Ag1 As1 Cl6 K1 (C2)
functional: r2SCAN meta-GGA
atomic volume: 29.3 Å3/atom

Ag1 Br4 Li1 Zn1 (I-4)
functional: DFT (PBEsol)
orientationally averaged electronic relative permittivity ε<sub>r</sub>,∞: 3.689
isotropically averaged refractive index n(λ → ∞): 1.921
signed birefringence (n<sub>ε</sub> − n<sub>ω</sub>): 0.030

Hf2 Rh1 Ru1 (Fm-3m)
functional: DFT (PBEsol)
atomic volume: 16.6 Å3/atom

N1 Zn1 Zr3 (Pmmm)
functional: r2SCAN+rVV10
atomic volume: 17.5 Å3/atom

Si5 Sn1 (Imm2)
functional: r2SCAN meta-GGA
density ρ: 3.226 g/cc
average nearest-neighbor distance: 2.389 Å
lattice parameter along the a axis: 3.969 Å
cell parameter along the b axis: 11.92 Å
c-axis lattice parameter: 5.640 Å
average distance from the Sn site to its 4 nearest neighbors: 2.575 Å

zinc-blende beryllium sulfide, -2% uniaxial strain along [110]
functional: r2SCAN+D3(BJ)
total energy per atom referenced to zero strain: 3.475 meV per atom
uniaxial stress σ (positive in tension): -3.785 GPa

Zr2Tl (I4/mmm)
functional: MACE-MPA-0 (machine-learned potential)
remark: without LO-TO splitting
ω<sub>max</sub>(Γ): 159 cm^-1

Ca1 Ge1 In2 Si1 (C2/m)
functional: r2SCAN meta-GGA
softest optical mode frequency at q = 0 (negative if unstable): 52.08 cm^-1

LiCd2GaTe4 (I-42m)
functional: DFT (PBEsol)
enthalpy of formation: -0.48 eV/atom

InGa3PSb3 (Cm)
functional: DFT-LDA
atomic volume: 22.1 Å3/atom

Au4SnSiBi4 (Pm), -0.75% biaxial strain in the (001) plane
functional: DFT (PBEsol)
longest Si–X distance (X = first-shell neighbor): 2.492 Å
lattice strain perpendicular to the (001) planes: 1.089 %

chalcopyrite zinc germanium arsenide, +3.6% biaxial strain in the (001) plane
functional: r2SCAN meta-GGA
total energy per atom referenced to zero strain: 18.87 meV per atom
mean in-plane normal stress in the tension-positive convention: 3.546 GPa